1. IrSi3As3 (Cm): DFT-r2SCAN average volume per atom 18.5 A^3/atom
2. BaCdPF (P4/nmm): DFT-r2SCAN average volume per atom 22.5 A^3/atom
3. InNb2O6 (P42/mnm): DFT-r2SCAN shear modulus G 90 GPa, E-modulus 238 GPa
4. Co3InSnS2 (R-3m): DFT-r2SCAN shear modulus G 72 GPa, E-modulus 178 GPa